DFT results

- Bi-doped Σ5 (310)[001] symmetric tilt grain boundary of bcc Mo, Mo substitutional site, 1.2 Å off the boundary plane, 1 solute/0.78 nm²: r²SCAN (remark: this method missed its lab check) segregation energy from a substitutional site in bulk Mo (negative if bound) -0.92 eV